Computed values

| Formula | Symmetry | Functional | Result |
|---|---|---|---|
| Ba4Sb2SiS11 | Cmc21 | DFT-HSE06 | calculated direct band gap 2.48 eV; calculated band gap with SOC 2.45 eV; calculated min. direct gap (incl. SOC) 2.47 eV |
| Sr3(BO3)2 | Pnnm | DFT-r2SCAN | calculated direct band gap 4.18 eV |